DFT results

DFT-PBEsol predicts that the (010) facet of SnCdTlKTe4 (space group I222) (film thickness 12.6 Å) has an ionization energy of 5.48 eV. HLE16 gives the (010) surface of Ba7Sb4O (space group C2/m) (8.5 Å film) an ionization energy of 3.35 eV. hybrid DFT (HSE06) gives the (100) facet of CuYOSe (space group P4/nmm) (film thickness 5.8 Å) an ionization energy of 3.88 eV. HSE06@PBE predicts that a sheet of Bi2O2ClBr (space group P4mm) (2 layers) has an ionization energy of 7.89 eV. DFT (r2SCAN) gives the (110) facet of MoYN3 (space group Pmc2_1) (film thickness 12.1 Å) an ionization energy of 6.13 eV. hybrid DFT (HSE06) gives the (11-20) surface of RbK5P2 (space group P3m1) (14.1 Å film) an ionization energy of 2.34 eV. hybrid DFT (HSE06) gives a slab model of the (11-20) surface of Zn2HgS3 (slab thickness of about 8 Å, indexed in the ordered cell, S atoms nearest the surface replaced with Se) an ionization energy of 6.42 eV. r²SCAN+D3(BJ) gives a sheet of In4S3Se3 (space group Pm) (2 layers) (remark: doubtful) an ionization energy of 4.45 eV.